With MEAM (force field), we obtain for the (111) surface of L12 Pd3Fe in Pm-3m (11.2 Å film) a surface energy of 1.8 J/m².
Calculations on SnSiGe$_2$ in Cm with DFT (PBEsol) yield a lattice constant a of 13.62 Å, a lattice constant b of 4.116 Å, a lattice constant c of 11.69 Å, a density of 4.905 g/cm³, a mean distance to the nearest neighbour of 2.480 Å and a β of the conventional cell of 115.1 °.
Calculations on the (110) cubic lithium iodide surface (d$_{slab}$ = 4.3 Å) with HSE06@PBE yield an electron affinity of 2.0 eV. When LiI (Fm-3m) is measured, the electron affinity is 1.4 eV.
With DFT (PBE), we obtain for ZnNiTe$_2$ (zinc nickel telluride) in P$\bar{3}$m1 a density of states within about 0.2 eV of the Fermi level of 0.585 states/eV per atom and a mean Fermi velocity of 6.057 10⁵ m/s.
With RPBE, we obtain for the (11$\bar{2}$0) GaAlB$_2$N$_4$ surface in P3m1 (d$_{slab}$ = 7.2 Å) an ionization potential of 4.9 eV.
Calculations on Sb substituting for Se in Cd3SeTe2 in Cm (1 in 5) with DFT (PBE) yield a calculated widest gap near the Fermi level of 0.314 eV and a calculated gap between filled and empty levels of 0.000 eV.
Calculations on Ni substituting for Ir in hcp Ir in P63/mmc (1 in 36) with DFT (PBEsol) yield a lattice constant a of 2.716 Å, a lattice constant c of 4.400 Å, a mean distance from the doped site to its 12 nearest neighbours of 2.694 Å and a change in volume per atom of -0.625 %.
With PBE+D4, we obtain for the (010) Cd$_2$Hg$_3$Se$_2$Te$_3$ surface in Cm (d$_{slab}$ = 9.2 Å) an ionization potential of 5.2 eV.
Calculations on a sheet of GeBi2Te4 in R-3m (2 layers) with rev-vdW-DF2 yield an ionization potential of 5.0 eV.
With PBEsol+D3(BJ), we obtain for In4GaSb3As2 in Cm an energy of mixing from In4GaSb5 and In4GaAs5 in the Imm2 structure of 8.715 meV/atom.
Calculations on the neutral point defect V$_{\mathrm{Se}}$ in HgZnSSe in R3m (28-atom host supercell, chemical potentials taken from the elemental phases) with SevenNet-0 (machine-learned potential) yield a defect formation energy of 2.0 eV.
With MACE-MPA-0 (machine-learned potential), we obtain for SnGe$_2$O$_6$ in C2 a volume of 16 Å³ per atom.
With PBE+rVV10L, we obtain for the Hf-Ti compound HfTi$_2$ in P$\bar{6}$m2 a density of states within about 0.2 eV of the Fermi level of 1.031 states/eV per atom.
Calculations on Al$_3$GaSb$_4$ (aluminum gallium antimonide) in P$\bar{4}$3m with PET-OMAD-S (machine-learned potential) yield a shear modulus (Hill average) of 28.60 GPa, a Young's modulus (Hill average) of 71.36 GPa, an energy of mixing from GaSb and AlSb in the F-43m structure of 2.940 meV/atom, a Poisson's ratio (Hill average) of 0.248, a Vickers hardness (empirical estimate) of 4.319 GPa and a longitudinal speed of sound in a polycrystal of 4.321 km/s.
Calculations on the (100) surface of WMo5 in P2/m (8.2 Å film) with DFT (PBEsol) yield a density of states within about 0.2 eV of the Fermi level of 0.757 states/eV per atom.
With r²SCAN+D3(BJ), we obtain for InGaSSe in R3m a lattice constant a of 3.799 Å and a lattice constant c of 48.58 Å.